Calculated properties

Formula; Symmetry; Functional; Result
Ca2MgPd5Ga2; P4/mbm; r2SCAN; "PDOS(E_F) of calcium 3d orbitals per eV per atom of Ca 0.26; PDOS(E_F) of palladium 4d orbitals per eV per atom of Pd 0.20; PDOS(E_F) of gallium 4s orbitals per eV per atom of Ga 0.11; PDOS(E_F) of gallium 4p orbitals per eV per atom of Ga 0.44"
Rb4Pm3TmS8; R-3m; r2SCAN+rVV10; "m_e* (∥ ab) 0.58 m0; m_e* along c 0.80 m0"